First-principles data

wurtzite AlN (P63mc), P on Al's site, charge -2, P relaxed off the site by HSE06 hybrid DFT → distance from P to N (the 2 nearest N among the neighbors of P and of its starting site) 1.82 Å, stretching force constant between P and N (the 2 nearest N among the neighbors of P and of its starting site) 10.5 eV/Å², distance from P to N (the 3rd nearest N among the neighbors of P and of its starting site) 2.64 Å, stretching force constant between P and N (the 3rd nearest N among the neighbors of P and of its starting site) 1.6 eV/Å², distance from P to N (the 4th nearest N among the neighbors of P and of its starting site) 2.86 Å, stretching force constant between P and N (the 4th nearest N among the neighbors of P and of its starting site) 2.4 eV/Å²